Computed values

According to transition-state theory on HSE06-D3(BJ)//r2SCAN+rVV10, the reaction O-MoCl4* + H2O + H2O → O-MoCl3(OH)* + HCl + H2O (co-reactant's ligand exchange; following O-H* + MoCl5 → O-MoCl4* + HCl; the grafted Mo is bonded to one O of the surface) on hydroxylated (101) surface of α-cristobalite SiO<sub>2</sub>, 4.9 OH nm⁻², all single silanols (1.63 nm² surface cell) (remark: r2SCAN+rVV10 missed its lab check on barriers; the products lie above the transition state; the saddle may be that of another motion) has a log10[k(100 °C)/s⁻¹], starting from an intermediate of 2.4, a log10[k(200 °C)/s⁻¹], starting from an intermediate of 4.9, a log10[k(300 °C)/s⁻¹], starting from an intermediate of 6.6 and a log10[k(400 °C)/s⁻¹], starting from an intermediate of 7.8.

According to transition-state theory on HSE06-D3(BJ)//r2SCAN+rVV10, the reaction CH3* + H* → CH4(g) (recombinative desorption) at two bonded surface atoms (Ga-CH3 and N-H) on otherwise clean GaN(10-10), strained by +3.0% in its plane (1.40 nm² cell) (remark: r2SCAN+rVV10 missed its lab check on barriers) has a log10 k (k in s⁻¹) at 700 °C of 1.5, a log10 k (k in s⁻¹) at 900 °C of 3.5 and a log10 k (k in s⁻¹) at 1100 °C of 5.0.

According to transition-state theory on rev-vdW-DF2//r2SCAN+rVV10, the reaction SiH2Cl2(g) → SiHCl2* + H* (dissociative adsorption) at neighbouring atoms of two dimers in one row (bare Ge and bare Ge) on clean Si(001)-(2×1) (2.36 nm² surface cell) (remark: r2SCAN+rVV10 missed its lab check on barriers; a state with two lone dangling bonds may have a lower, spin-polarized form) has a log k (base 10, s⁻¹) referenced to the adsorbed state, T = 800 °C of 9.6 and a log k (base 10, s⁻¹) referenced to the adsorbed state, T = 1000 °C of 10.0.

At the transition-state theory on HSE06-D3(BJ)//r2SCAN+rVV10 with a ωB97M-V cluster correction level, the reaction SiH3* → SiH2* + H* (decomposition of an adsorbed fragment; the group's H moves to a surface Si atom that is two bonds from its site) at two neighbouring top atoms (Si-SiH3 and bare Si) on 4H-SiC(0001), otherwise H-terminated (0.98 nm² surface cell) (remark: r2SCAN+rVV10 missed its lab check on barriers) shows a log10 k (k in s⁻¹) at 1100 °C of 11.2, a log10 k (k in s⁻¹) at 1350 °C of 11.4 and a log10 k (k in s⁻¹) at 1600 °C of 11.6.

According to transition-state theory on RPBE//r2SCAN+rVV10, the reaction O-H* + InMe3 → O-InMe2* + CH4 (first ligand exchange) on hydroxylated wz-ZnO(0001) with 5.6 bridging OH per nm² (1.08 nm² surface cell) (remark: r2SCAN+rVV10 missed its lab check on barriers; the polar slab has an unscreened field) has a log k (base 10, s⁻¹) referenced to the adsorbed state, T = 100 °C of 6.1 and a log k (base 10, s⁻¹) referenced to the adsorbed state, T = 200 °C of 7.6.

According to transition-state theory on RPBE//r2SCAN+rVV10, the reaction N-MoCl4* + NH3 + NH3 → N-MoCl3(NH2)* + NH3·HCl (co-reactant's ligand exchange; following N-H* + MoCl5 → N-MoCl4* + HCl; the grafted Mo is bonded to one N of the surface; one surface proton has also moved) on β-phase Si<sub>3</sub>N<sub>4</sub>(0001) with surface group densities of 6.0 nm⁻² (NH<sub>2</sub>) and 6.0 nm⁻² (NH) (1.50 nm² surface cell) (remark: r2SCAN+rVV10 missed its lab check on barriers; the products lie above the transition state; the saddle may be that of another motion) has a log k (base 10, s⁻¹) referenced to the adsorbed state, T = 100 °C of -0.5, a log k (base 10, s⁻¹) referenced to the adsorbed state, T = 200 °C of 2.1, a log k (base 10, s⁻¹) referenced to the adsorbed state, T = 300 °C of 3.7 and a log k (base 10, s⁻¹) referenced to the adsorbed state, T = 400 °C of 4.9.

At the transition-state theory on rev-vdW-DF2//r2SCAN+rVV10 level, the reaction O-H* + GaMe3 → O-GaMe2* + CH4 (first ligand exchange) on hydroxylated (0001) surface of α-Al<sub>2</sub>O<sub>3</sub> with a bridging OH density of 15.3 nm⁻² (1.37 nm² surface cell) (remark: r2SCAN+rVV10 missed its lab check on barriers) shows a log k (base 10, s⁻¹) referenced to the adsorbed state, T = 100 °C of 0.0, a log k (base 10, s⁻¹) referenced to the adsorbed state, T = 200 °C of 2.7, a log k (base 10, s⁻¹) referenced to the adsorbed state, T = 300 °C of 4.5 and a log k (base 10, s⁻¹) referenced to the adsorbed state, T = 400 °C of 5.7.

At the transition-state theory on rev-vdW-DF2//r2SCAN+rVV10 level, the etch step *WO2 + *O → WO3(g) (the W is an adatom, and takes O from the terrace) on W(110) with 0.9 O per nm² on its terrace (1.13 nm² cell) (remark: not checked against measurements; a higher saddle may lie on the way; the products lie above the transition state) shows a log10 k for crossing the barrier at 25 °C (k in s⁻¹) of -5.9, a log10 k for crossing the barrier at 250 °C (k in s⁻¹) of 2.4 and a log10 k for crossing the barrier at 600 °C (k in s⁻¹) of 6.8.

According to transition-state theory on RPBE//r2SCAN+rVV10, the etch step *Nb + *Br → NbBr(g) (the Nb is an adatom, and takes Br from the terrace) on Br-covered Nb(110) (0.8 Br atoms per nm² on the terrace) (1.23 nm² surface cell) (remark: not checked against measurements; its electronic state is in doubt; the products lie above the transition state; the saddle may be that of another motion) has a log10 k for crossing the barrier at 25 °C (k in s⁻¹) of 6.4, a log10 k for crossing the barrier at 250 °C (k in s⁻¹) of 9.0 and a log10 k for crossing the barrier at 600 °C (k in s⁻¹) of 10.4.

According to transition-state theory on rev-vdW-DF2//r2SCAN+rVV10, the ligand transfer F* + AlCl(CH3)2 → CH3* + AlFCl(CH3), which hands CH3 to a top Ga atom (originally bonded to 5 F) on (01-12) GaF<sub>3</sub> at the fivefold site (2.01 nm² surface cell) (remark: r2SCAN+rVV10 missed its lab check on barriers; the products lie above the transition state) has a common logarithm of the elementary-step rate constant in s⁻¹ at 150 °C, referenced to the adsorbed state of 6.0, a common logarithm of the elementary-step rate constant in s⁻¹ at 250 °C, referenced to the adsorbed state of 7.1 and a common logarithm of the elementary-step rate constant in s⁻¹ at 350 °C, referenced to the adsorbed state of 7.8.

According to transition-state theory on ωB97M-V//r2SCAN+rVV10 with a CCSD(T) cluster correction, the reaction Si-H* + AlCl3 → Si-AlCl2* + HCl (ligand exchange on a hydrogen-ended surface) on Si(100)-(2×1)-H with singly H-terminated dimer atoms (1.18 nm² surface cell) (remark: not checked against measurements; the products lie above the transition state) has a log k (base 10, s⁻¹) referenced to the adsorbed state, T = 300 °C of -1.5 and a log k (base 10, s⁻¹) referenced to the adsorbed state, T = 400 °C of 0.6.

According to transition-state theory on rev-vdW-DF2//r2SCAN+rVV10, the reaction Bi (adatom) + P (top layer) → Bi (top layer) + P (adatom) (an adatom's exchange into the top layer) on clean (110) surface of GaP (1.25 nm² surface cell) (remark: not checked against measurements; a lower path may exist) has a log10 k (k in s⁻¹) at 400 °C of -0.6, a log10 k (k in s⁻¹) at 550 °C of 1.8 and a log10 k (k in s⁻¹) at 700 °C of 3.5.

At the transition-state theory on HSE06-D3(BJ)//r2SCAN+rVV10 level, the ligand transfer Cl* + Zn(C2H5)2 → C2H5* + ZnCl(C2H5), which hands C2H5 to a top Co atom (originally bonded to 5 Cl) on CoCl2(10-14) (1.49 nm² cell) (remark: r2SCAN+rVV10 missed its lab check on barriers; a lower path may exist; a spin crossing wasn't calculated; the products lie above the transition state) shows a common logarithm of the elementary-step rate constant in s⁻¹ at 150 °C, referenced to the adsorbed state of 3.7, a common logarithm of the elementary-step rate constant in s⁻¹ at 250 °C, referenced to the adsorbed state of 5.4 and a common logarithm of the elementary-step rate constant in s⁻¹ at 350 °C, referenced to the adsorbed state of 6.7.

According to transition-state theory on HSE06-D3(BJ)//r2SCAN+rVV10, the reaction Ge2H6(g) → GeH3* + GeH3* (dissociative adsorption; GeH3 goes to the Si atom and GeH3 to the P atom) at the two atoms of one dimer (bare Si and bare P) on otherwise H-terminated Si(001)-(2×1) (2.36 nm² surface cell) (remark: r2SCAN+rVV10 missed its lab check on barriers) has a log k (base 10, s⁻¹) referenced to the adsorbed state, T = 800 °C of 9.5 and a log k (base 10, s⁻¹) referenced to the adsorbed state, T = 1000 °C of 10.0.

At the transition-state theory on rev-vdW-DF2//r2SCAN+rVV10 level, the reaction Bi (second layer) + Si (top layer) → Bi (top layer) + Si (second layer) (direct exchange between the top two layers; the two bonded atoms swap places directly, with no adatom or vacancy to help) on clean Si(001)-(2×1) under −3.0% biaxial strain (2.22 nm² surface cell) (remark: not checked against measurements) shows a log10[k(400 °C)/s⁻¹], starting from an intermediate of 9.7, a log10[k(600 °C)/s⁻¹], starting from an intermediate of 10.5, a log10[k(800 °C)/s⁻¹], starting from an intermediate of 10.9 and a log10[k(1000 °C)/s⁻¹], starting from an intermediate of 11.3.

According to transition-state theory on HSE06-D3(BJ)//r2SCAN+rVV10, the reaction AlMe3 → AlMe2* + Me* (dissociative adsorption) on bare monoclinic HfO2(-111) (1.31 nm² supercell) (remark: r2SCAN+rVV10 missed its lab check on barriers) has a decadic logarithm of the unimolecular rate constant (s⁻¹) for reaction of the adsorbed complex at 100 °C of 6.1, a decadic logarithm of the unimolecular rate constant (s⁻¹) for reaction of the adsorbed complex at 200 °C of 7.6, a decadic logarithm of the unimolecular rate constant (s⁻¹) for reaction of the adsorbed complex at 300 °C of 8.6 and a decadic logarithm of the unimolecular rate constant (s⁻¹) for reaction of the adsorbed complex at 400 °C of 9.2.

At the transition-state theory on r2SCAN+rVV10 level, the reaction RuCp2 → Ru(C5H5)* + C5H5* (dissociative adsorption) on Pt(111), with a quarter layer of O in fcc hollows (2×2) (1.07 nm² surface cell) (remark: this method missed its lab check on barriers; a lower path may exist; its electronic state is in doubt) shows a log k (base 10, s⁻¹) referenced to the adsorbed state, T = 100 °C of 5.6, a log k (base 10, s⁻¹) referenced to the adsorbed state, T = 200 °C of 7.1, a log k (base 10, s⁻¹) referenced to the adsorbed state, T = 300 °C of 8.0 and a log k (base 10, s⁻¹) referenced to the adsorbed state, T = 400 °C of 8.7.

According to transition-state theory on rev-vdW-DF2//r2SCAN+rVV10, the reaction PH3(g) → PH2* + H* (dissociative adsorption; PH2 goes to the Si atom and H to the Sb atom) at the two atoms of one dimer (bare Si and bare Sb) on clean Si(001)-(2×1) (2.36 nm² surface cell) (remark: r2SCAN+rVV10 missed its lab check on barriers; the adsorbed state is at another site) has a log k (base 10, s⁻¹) referenced to the adsorbed state, T = 400 °C of 3.7, a log k (base 10, s⁻¹) referenced to the adsorbed state, T = 600 °C of 5.8, a log k (base 10, s⁻¹) referenced to the adsorbed state, T = 800 °C of 7.1 and a log k (base 10, s⁻¹) referenced to the adsorbed state, T = 1000 °C of 8.0.

At the transition-state theory on r2SCAN+rVV10 level, the reaction SiH3CH3(g) → SiH2CH3* + H* (dissociative adsorption) at the two atoms of one dimer (bare Si and bare Si) on bare Si<sub>0.75</sub>Ge<sub>0.25</sub>(001)-2×1 surface (2.41 nm² surface cell) (remark: this method missed its lab check on barriers; one random arrangement of the alloy) shows a log k (base 10, s⁻¹) referenced to the adsorbed state, T = 800 °C of 10.5 and a log k (base 10, s⁻¹) referenced to the adsorbed state, T = 1000 °C of 10.8.

At the transition-state theory on ωB97M-V//r2SCAN+rVV10 level, the ligand transfer O* + TiF4 → O-TiF3* + F*, which hands F to a top In atom (originally bonded to 5 O) on clean bixbyite In<sub>2</sub>O<sub>3</sub>(111) (1.78 nm² surface cell) (remark: not checked against measurements; a higher saddle may lie on the way; the ligand ends on another atom) shows a common logarithm of the elementary-step rate constant in s⁻¹ at 150 °C, referenced to the adsorbed state of 8.0, a common logarithm of the elementary-step rate constant in s⁻¹ at 250 °C, referenced to the adsorbed state of 9.1 and a common logarithm of the elementary-step rate constant in s⁻¹ at 350 °C, referenced to the adsorbed state of 9.9.

At the transition-state theory on RPBE//r2SCAN+rVV10 level, the reaction H* + H* → H2(g) (recombinative desorption) at neighbouring atoms of two dimers in one row (Si-H and Si-H) on H:Si(001)-2×1 with one As atom paired with the first atom in its dimer (bare As (no H), cell area 2.36 nm²) (remark: r2SCAN+rVV10 missed its lab check on barriers) shows a log10 k (k in s⁻¹) at 400 °C of -1.6, a log10 k (k in s⁻¹) at 600 °C of 2.1, a log10 k (k in s⁻¹) at 800 °C of 4.3 and a log10 k (k in s⁻¹) at 1000 °C of 5.9.

At the transition-state theory on rev-vdW-DF2//r2SCAN+rVV10 level, the etch step *MoF + *F → MoF2(g) (the Mo is an adatom, and takes F from the terrace) on F-covered Mo(110) (3.6 F atoms per nm² on the terrace) (1.12 nm² surface cell) (remark: not checked against measurements; a higher saddle may lie on the way; the products lie above the transition state) shows a log10 k for crossing the barrier at 25 °C (k in s⁻¹) of 0.1, a log10 k for crossing the barrier at 250 °C (k in s⁻¹) of 5.3 and a log10 k for crossing the barrier at 600 °C (k in s⁻¹) of 8.1.

At the transition-state theory on RPBE//r2SCAN+rVV10 level, the etch step *IrF4 + *F → IrF5(g) (the Ir is an adatom, and takes F from the terrace) on Ir(111) with 8.8 F per nm² on its terrace (1.02 nm² cell) (remark: not checked against measurements; its electronic state is in doubt; the products lie above the transition state) shows a log k (k in s⁻¹) for barrier crossing from the initial state at 25 °C of 3.2, a log k (k in s⁻¹) for barrier crossing from the initial state at 250 °C of 7.3 and a log k (k in s⁻¹) for barrier crossing from the initial state at 600 °C of 9.5.

According to transition-state theory on r2SCAN+rVV10, the reaction N-H* + TiCl4 → N-TiCl3* + HCl (first ligand exchange) on AlN(10-10) with NH<sub>2</sub> on every surface Al and H on every surface N, one per atom (0.93 nm² surface cell) (remark: this method missed its lab check on barriers; other bonds change too; the products lie above the transition state) has a log k (base 10, s⁻¹) referenced to the adsorbed state, T = 100 °C of 6.2, a log k (base 10, s⁻¹) referenced to the adsorbed state, T = 200 °C of 7.5, a log k (base 10, s⁻¹) referenced to the adsorbed state, T = 300 °C of 8.3 and a log k (base 10, s⁻¹) referenced to the adsorbed state, T = 400 °C of 8.9.